Calculated properties

B2GP-PLYP-D3(BJ)//ωB97X-D3(BJ) gives the gas-phase dissociative electron attachment e⁻ + Hacnac → CH3C(O)CHC(CH3)NH + CH3⁻ (parent molecule: 4-methylamino-3-penten-2-one) (remark: not checked against measurements) a thermochemical threshold at 0 K of 3.45 eV.

r2SCAN-D4//ωB97X-D3(BJ) gives the gas-phase dissociative electron attachment e⁻ + InMe2(hfac) → InMe(hfac)⁻ + CH3 (hfac: hexafluoroacetylacetonato) (remark: not checked against measurements) a thermochemical threshold at 0 K of 0.34 eV.

CCSD(T)//ωB97X-D3(BJ) predicts that the dissociation of an isolated VOF molecule into VO and F⁻ upon capture of a free electron (remark: not checked against measurements; some of this molecule's thresholds have a large triples correction) has a thermochemical threshold at 0 K of 2.40 eV.

r2SCAN-D4//ωB97X-D3(BJ) gives the dissociation of an isolated TiH2F2 molecule into TiHF2 and H⁻ upon capture of a free electron (remark: not checked against measurements) a thermochemical threshold at 0 K of 1.86 eV.

PBE0-D3(BJ)//ωB97X-D3(BJ) gives the gas-phase dissociative ionization e⁻ + Rh(EtCp)(cod) → Rh(EtCp) + cod⁺ + 2 e⁻ (cod: 1,5-cyclooctadiene) (remark: not checked against measurements) a thermochemical threshold at 0 K of 12.03 eV.

B2GP-PLYP-D3(BJ)//ωB97X-D3(BJ) gives the gas-phase dissociative ionization e⁻ + BH3(OMe2) → BH3 + Me2O⁺ + 2 e⁻ (remark: not checked against measurements) a thermochemical threshold at 0 K of 10.55 eV.

r2SCAN-D4//ωB97X-D3(BJ) predicts that the Cl-loss channel forming MoFCl3⁻ in DEA to gaseous MoFCl4 (remark: not checked against measurements) has a thermochemical threshold at 0 K of -0.03 eV.

r2SCAN-D4//ωB97X-D3(BJ) gives the gas-phase dissociative electron attachment e⁻ + GaMe(OMe) → Ga(OMe) + CH3⁻ (remark: not checked against measurements) a thermochemical threshold at 0 K of 1.03 eV.

ωB97M-V//ωB97X-D3(BJ) predicts that the gas-phase dissociative electron attachment e⁻ + MoF5(SMe) → MoF5 + SMe⁻ (remark: not checked against measurements; far from the other functionals) has a thermochemical threshold at 0 K of -0.72 eV.

PBE0-D3(BJ)//ωB97X-D3(BJ) predicts that Cl⁺ fragment ion production via e⁻ + TaCl5 → TaCl4 + Cl⁺ + 2e⁻ in the gas phase (remark: not checked against measurements) has a thermochemical threshold at 0 K of 16.61 eV.

PBE0-D3(BJ)//ωB97X-D3(BJ) gives the process e⁻ + Ru(C2H4)(CO) → Ru(CO)⁻ + C2H4 (DEA, gas phase) (remark: not checked against measurements; a ground state's spin is unsure) a thermochemical threshold at 0 K of 0.45 eV.

B2GP-PLYP-D3(BJ)//ωB97X-D3(BJ) predicts that the gas-phase ion-pair formation e⁻ + SnMe2(CF3) → SnMe2⁺ + CF3⁻ + e⁻ (remark: not checked against measurements) has a thermochemical threshold at 0 K of 7.64 eV.

r2SCAN-D4//ωB97X-D3(BJ) predicts that the gas-phase dissociative electron attachment e⁻ + BBr3(OMe2) → BBr2(OMe2)⁻ (as loosely held pieces) + Br (remark: not checked against measurements) has a thermochemical threshold at 0 K of 3.00 eV.

PBE0-D3(BJ)//ωB97X-D3(BJ) gives the gas-phase dissociative electron attachment e⁻ + AlH(OtBu) → Al(OtBu) + H⁻ (remark: not checked against measurements) a thermochemical threshold at 0 K of 0.88 eV.

B2GP-PLYP-D3(BJ)//ωB97X-D3(BJ) gives the reaction W(CO)5(g) + e⁻ → W(CO)4⁺(g) + CO(g) + 2e⁻ (remark: not checked against measurements) a thermochemical threshold at 0 K of 10.30 eV.

PBE0-D3(BJ)//ωB97X-D3(BJ) predicts that the gas-phase dissociative electron attachment e⁻ + TaCl(NMe2) → TaCl + NMe2⁻ (remark: not checked against measurements; a ground state's spin is unsure) has a thermochemical threshold at 0 K of 3.90 eV.

ωB97M-V//ωB97X-D3(BJ) predicts that the gas-phase ion-pair formation e⁻ + MgH(vinyl) → Mg(vinyl)⁺ + H⁻ + e⁻ (remark: not checked against measurements) has a thermochemical threshold at 0 K of 8.91 eV.

r2SCAN-D4//ωB97X-D3(BJ) gives F⁻ formation from gaseous SFCl by electron-induced ion-pair dissociation, leaving SCl⁺ (remark: not checked against measurements) a thermochemical threshold at 0 K of 9.66 eV.

r2SCAN-D4//ωB97X-D3(BJ) gives the gas-phase dissociative ionization e⁻ + Ni(EtCp)2 → Ni(EtCp)⁺ + EtCp + 2 e⁻ (remark: not checked against measurements; a ground state's spin is unsure) a thermochemical threshold at 0 K of 10.14 eV.

ωB97M-V//ωB97X-D3(BJ) gives the gas-phase ion-pair formation e⁻ + AsH2(OMe) → AsH2⁻ + OCH3⁺ (rearranged) + e⁻ (remark: not checked against measurements) a thermochemical threshold at 0 K of 8.75 eV.

B2GP-PLYP-D3(BJ)//ωB97X-D3(BJ) gives the gas-phase electron-impact dissociative ionization e + TaCl4I → TaCl3I⁺ + Cl + 2e (remark: not checked against measurements) a thermochemical threshold at 0 K of 10.53 eV.

CCSD(T)//ωB97X-D3(BJ) gives the gas-phase dissociative electron attachment e⁻ + NbFCl3 → NbFCl2⁻ + Cl (remark: not checked against measurements) a thermochemical threshold at 0 K of 2.31 eV.

r2SCAN-D4//ωB97X-D3(BJ) predicts that the gas-phase dissociative electron attachment e⁻ + AlMe(SiMe3) → Al(SiMe3) + CH3⁻ (remark: not checked against measurements) has a thermochemical threshold at 0 K of 2.49 eV.

PBE0-D3(BJ)//ωB97X-D3(BJ) predicts that the gas-phase dissociative electron attachment e⁻ + TaF4(NHtBu) → TaF3(NHtBu) + F⁻ (remark: not checked against measurements) has a thermochemical threshold at 0 K of 2.79 eV.

PBE0-D3(BJ)//ωB97X-D3(BJ) predicts that the gas-phase dissociative electron attachment e⁻ + PH2(OiPr) → PH(OiPr) + H⁻ (remark: not checked against measurements) has a thermochemical threshold at 0 K of 2.54 eV.

r2SCAN-D4//ωB97X-D3(BJ) predicts that the gas-phase ion-pair formation e⁻ + SiHMe(OEt)2 → SiH(OEt)2⁺ + CH3⁻ + e⁻ (remark: not checked against measurements) has a thermochemical threshold at 0 K of 10.13 eV.

CCSD(T)//ωB97X-D3(BJ) predicts that the gas-phase dissociative ionization e⁻ + Te(iPr) → Te⁺ + iPr + 2 e⁻ (remark: not checked against measurements; a structure keeps a stray imaginary mode) has a thermochemical threshold at 0 K of 10.91 eV.

CCSD(T)//ωB97X-D3(BJ) gives the electron-induced ion-pair dissociation of gaseous MoCl2(CO) into CO⁺ and MoCl2⁻ (remark: not checked against measurements; a ground state's spin is unsure) a thermochemical threshold at 0 K of 12.52 eV.

B2GP-PLYP-D3(BJ)//ωB97X-D3(BJ) predicts that the polar dissociation of an isolated RhCl2(OH) molecule to RhCl2⁺ and OH⁻ by electron impact (remark: not checked against measurements; a ground state's spin is unsure) has a thermochemical threshold at 0 K of 10.57 eV.

r2SCAN-D4//ωB97X-D3(BJ) predicts that I⁺ fragment ion production via e⁻ + CHCl2I → CHCl2 + I⁺ + 2e⁻ in the gas phase has a thermochemical threshold at 0 K of 12.07 eV.

ωB97M-V//ωB97X-D3(BJ) predicts that the reaction SeO2(OH)2(g) + e⁻ → SeO2(OH)⁺(g) + OH(g) + 2e⁻ (remark: not checked against measurements) has a thermochemical threshold at 0 K of 13.22 eV.

PBE0-D3(BJ)//ωB97X-D3(BJ) gives the reaction Ge(NH2)2(g) + e⁻ → Ge(NH2)⁺(g) + NH2(g) + 2e⁻ (remark: not checked against measurements) a thermochemical threshold at 0 K of 10.39 eV.